Formula  Symmetry  Method  Result
PtAu3Bi6  P21/c  r2SCAN+rVV10  shortest Pt–Bi distance 2.76 angstrom; shortest Au–Bi distance 2.85 angstrom
C7H13IO5  C2  r2SCAN+rVV10  shortest H–O distance 0.97 angstrom; shortest C–H distance 1.08 angstrom; shortest C–C distance 1.33 angstrom; shortest C–O distance 1.41 angstrom; shortest C–I distance 2.12 angstrom
CrTiF6  P-1  r2SCAN+U  shortest Cr–F distance 1.91 angstrom; shortest Ti–F distance 1.97 angstrom
Rb2Pr2USe6  C2/m  r2SCAN+rVV10  shortest U–Se distance 2.85 angstrom; shortest Pr–Se distance 2.98 angstrom; shortest Rb–Se distance 3.44 angstrom
CaAsP  Cc  r2SCAN meta-GGA  shortest As–P distance 2.34 angstrom; shortest Ca–P distance 2.98 angstrom
MnTh3N6  Cmc21  r2SCAN meta-GGA  shortest Mn–N distance 1.72 angstrom; shortest Th–N distance 2.28 angstrom
Li5Ni5Sn2O12  C2  r2SCAN+U  shortest Ni–O distance 1.93 angstrom; shortest Sn–O distance 2.03 angstrom; shortest Li–O distance 2.04 angstrom
La4S2Br3  P-3m1  r2SCAN+rVV10  shortest La–S distance 2.87 angstrom; shortest La–Br distance 3.07 angstrom
Sc2NiPtBi2  Pm  r2SCAN meta-GGA  shortest Ni–Bi distance 2.67 angstrom; shortest Sc–Ni distance 2.70 angstrom; shortest Sc–Pt distance 2.74 angstrom; shortest Pt–Bi distance 2.77 angstrom
GeBrCl  P-1  r2SCAN+rVV10  shortest Ge–Cl distance 2.30 angstrom; shortest Ge–Br distance 2.58 angstrom
Y2Ti3O9  Pnma  r2SCAN meta-GGA  shortest Ti–O distance 1.88 angstrom; shortest Y–O distance 2.24 angstrom
Cs2KDyCl6  Fm-3m  r2SCAN+rVV10  shortest Dy–Cl distance 2.61 angstrom; shortest K–Cl distance 2.92 angstrom; shortest Cs–Cl distance 3.92 angstrom
YAu2In3  Pmc21  r2SCAN meta-GGA  shortest Au–In distance 2.70 angstrom; shortest Y–Au distance 3.06 angstrom
La5Ni2Ga  I4/mcm  r2SCAN meta-GGA  shortest Ni–Ni distance 2.74 angstrom; shortest La–Ni distance 2.95 angstrom; shortest La–Ga distance 3.35 angstrom
C8H12N2O6  P21/c  r2SCAN+rVV10  shortest H–O distance 0.98 angstrom; shortest C–H distance 1.09 angstrom; shortest C–O distance 1.23 angstrom; shortest C–N distance 1.33 angstrom
Y6MgSn2S14  P3  r2SCAN meta-GGA  shortest Sn–S distance 2.37 angstrom; shortest Mg–S distance 2.54 angstrom; shortest Y–S distance 2.71 angstrom
Rh4Si3Sb  Pm  r2SCAN meta-GGA  shortest Rh–Si distance 2.37 angstrom; shortest Rh–Sb distance 2.55 angstrom
Ti3C2P  P63/mmc  r2SCAN meta-GGA  shortest Ti–C distance 2.13 angstrom; shortest Ti–P distance 2.51 angstrom
PaZrN3  C2/m  r2SCAN meta-GGA  shortest Zr–N distance 2.12 angstrom; shortest Pa–N distance 2.23 angstrom
Ba3Mg2In  Cmmm  r2SCAN meta-GGA  shortest Ba–In distance 3.66 angstrom; shortest Ba–Mg distance 3.76 angstrom
Ca2AuGa3  Cm  r2SCAN meta-GGA  shortest Au–Ga distance 2.61 angstrom; shortest Ga–Ga distance 2.61 angstrom; shortest Ca–Ga distance 3.07 angstrom
Ca5Au2Sb  I4/mcm  r2SCAN meta-GGA  shortest Au–Au distance 2.86 angstrom; shortest Ca–Au distance 3.06 angstrom; shortest Ca–Sb distance 3.37 angstrom
SrGa2Cl8  P2/c  r2SCAN+rVV10  shortest Ga–Cl distance 2.18 angstrom; shortest Sr–Cl distance 3.00 angstrom
Zr2Ta4Ga3C3  C2/c  r2SCAN meta-GGA  shortest Ta–C distance 2.15 angstrom; shortest Zr–C distance 2.32 angstrom; shortest Ta–Ga distance 2.80 angstrom